According to r²SCAN+rVV10, HgCdSe2 (P-4m2) has a formation enthalpy of -0.47 eV atom⁻¹.

According to r²SCAN+U, NiMn2F6 (R3) has a formation enthalpy of -2.68 eV atom⁻¹.

According to r²SCAN+U, NaNi2O4 (Pmmn) has a formation enthalpy of -1.15 eV atom⁻¹.

According to r2SCAN meta-GGA, PrOs4Si2 (Cmmm) has a formation enthalpy of -0.50 eV atom⁻¹.